{"compound": "glassy InGaZnO₄", "system": "Zn atom (bonded to 4 O; 3.84 Å from the defect) at an O vacancy holding one H (charge -1; as H on metal; the missing O was bonded to 1 In and 2 Zn; nearest metals Zn at 1.9 Å, In at 2.2 Å, Zn at 2.4 Å, Ga at 3.0 Å and Zn at 3.5 Å)", "method": "HSE06 on r²SCAN geometries", "remark": "such values missed their lab check; a learned potential made the glass; metals trap two of the electrons, and in HSE06 such forms are almost never as stable as charge +1", "⁶⁷Zn C_Q [MHz]": 23.8}